Calculated properties

We ran r2SCAN+rVV10 on tetragonal Be(OH)2 in P42/nmc, no. 137 and found that its net magnetic moment is 0.00 μB/atom.